Simulation summary

Crystal  Space group  Theory  Remark  ΔH_mix relative to WOF3 (Cmcm) and WOCl3 (Cmcm) [meV/atom]
W2O2ClF5  C2/m  r²SCAN+rVV10  doubtful: the cell and its end members may not have kept one structure  53.01
monoclinic W2O2Cl3F3  Pm, #6  rVV10  doubtful: the cell and its end members may not have kept one structure  -36.36